AlB₄Ga₃N₈ (Cm, #8), Ga_B× defect (site 2 of 3), 32-atom cell, from the pure elements
functional: rVV10
formation enthalpy: 1.96 eV